## Na<sub>2</sub>TeO in P31m, N atom occupying an O lattice site (next to 3 Na and 1 Te), 11.1% N-doped
PBEsol0 results
net spin moment of the cell: 1 μB
largest spin moment on one atom: 0.502 μB

## α-trisilicon tetranitride in P31c, neutral Si-site vacancy (site 2 of 2), 28-atom supercell
LDA results
net spin moment of the cell: 3.996 μB
largest spin moment on one atom: 0.743 μB

## WMoSeTe3 in P-3m1, Bi substituting for Te (site 2 of 3), 1 in 18
revPBE results
remark: doubtful
net spin moment of the cell: 0.194 μB
largest spin moment on one atom: 0.021 μB

## GaScCu<sub>2</sub>O<sub>4</sub> in P-3m1, neutral Ga-site vacancy, 32-atom supercell
PW91 results
net spin moment of the cell: 3 μB
largest spin moment on one atom: 0.278 μB